First-principles data

| crystal | space group | case | method | remark | base-10 logarithm of the permeability in atoms per meter per second at 100 °C | base-10 logarithm of the permeability in atoms per meter per second at 400 °C | base-10 logarithm of the permeability in atoms per meter per second at 800 °C |
|---|---|---|---|---|---|---|---|
| intermetallic NbAl3 | I4/mmm, tetragonal | Cl_i diffusion, (001) in-plane, fastest direction overall, Cl2 gas at 1 bar, extrapolated from infinite dilution assuming no compound forms | r2SCAN+rVV10 + harmonic transition-state theory on rescaled r2SCAN geometries and vibrations | not checked against measurements | -60.0 | -25.3 | -9.2 |